Crystal & Space group & Functional & Remark & ΔH$_{mix}$ relative to ScFeCo$_{2}$C (P4/mmm) and ScCuCo$_{2}$C (P4/mmm) [meV per atom] \\
\hline
Sc2FeCuCo4C2 & I4/mmm & HSE06 & doubtful: the cell and its end members may not have kept one structure & 210.9 \\